Simulation summary

Calculations on RhPdZnAl intermetallic [P4mm, #99] (uniaxially strained by -1.5% along [110]) with PBEsol yield a density of states within about 0.2 eV of the Fermi level of 0.346 states/eV per atom, a mean Fermi velocity of 5.578 10⁵ m/s, an energy relative to the unstrained cell of 2.124 meV/atom and a uniaxial stress, positive in tension of -2.672 GPa.
With r2SCAN, we obtain for ScTiP2 (scandium titanium phosphide) [R-3m, #166] (at a pressure of 10 GPa) a density of states within about 0.2 eV of the Fermi level of 0.461 states/eV per atom and a mean Fermi velocity of 4.845 10⁵ m/s.
Calculations on B8 AlAs (ε_biax = -1.2% in the (0001) plane) with HSE06 yield a density of states within about 0.2 eV of the Fermi level of 0.159 states/eV per atom, a mean Fermi velocity of 6.885 10⁵ m/s, an energy relative to the unstrained cell of 2.756 meV/atom and a mean in-plane stress, positive in tension of -2.130 GPa.
With PBEsol, we obtain for ScHfRuCo intermetallic [F-43m, #216] a density of states within about 0.2 eV of the Fermi level of 0.421 states/eV per atom, a mean Fermi velocity of 3.885 10⁵ m/s, a shear modulus (Hill average) of 79.71 GPa, a Young's modulus (Hill average) of 207.2 GPa, an elastic constant C11 of 298.7 GPa and an elastic constant C12 of 109.3 GPa.
Calculations on TaAg2Cu3 [P4mm] (at 4 GPa) with HSEsol+SOC yield a density of states within about 0.2 eV of the Fermi level of 0.420 states/eV per atom.
Calculations on La2RuCuC (lanthanum ruthenium copper carbide) [P4/mmm, #123] with HSE06 yield a density of states within about 0.2 eV of the Fermi level of 0.403 states/eV per atom.
Calculations on L12 Pt3Ag [Pm-3m, #221] with PBEsol+SOC (remark: doubtful) yield a density of states within about 0.2 eV of the Fermi level of 0.998 states/eV per atom.
Calculations on LaAg2Pt3 intermetallic [Cmmm, #65] with r2SCAN yield a density of states within about 0.2 eV of the Fermi level of 0.368 states/eV per atom, a Drude plasma energy (mean over directions) of 4.461 eV and a resistivity times mean free path, ρλ (mean over directions) of 17.41 10⁻¹⁶ Ω m².
Calculations on CrRh2 [Immm] (on the lattice of MoRh2) with r2SCAN (remark: doubtful) yield a density of states within about 0.2 eV of the Fermi level of 1.000 states/eV per atom, a mean Fermi velocity of 3.714 10⁵ m/s, a spin polarisation near the Fermi level of 23.75 % and a largest spin moment on one atom of 3.176 μB.
Calculations on CaPd2Zn2 intermetallic [I4/mmm, #139] with PBEsol yield a density of states within about 0.2 eV of the Fermi level of 0.353 states/eV per atom, a Drude plasma energy (mean over directions) of 5.386 eV, a Drude plasma energy (in the basal plane) of 5.751 eV, a Drude plasma energy (along c) of 4.569 eV, a resistivity times mean free path, ρλ (mean over directions) of 13.74 10⁻¹⁶ Ω m² and a resistivity times mean free path, ρλ (in the basal plane) of 12.43 10⁻¹⁶ Ω m².
With PBEsol, we obtain for IrNiGe (iridium nickel germanide) [P4/nmm, #129] a density of states within about 0.2 eV of the Fermi level of 0.904 states/eV per atom, a shear modulus (Hill average) of 32.31 GPa, a Young's modulus (Hill average) of 92.71 GPa, an elastic constant C11 of 277.5 GPa, an elastic constant C12 of 203.5 GPa and an elastic constant C13 of 202.1 GPa.
Calculations on Nb3B4 (niobium boride) [Immm, #71] with LDA yield a density of states within about 0.2 eV of the Fermi level of 0.291 states/eV per atom.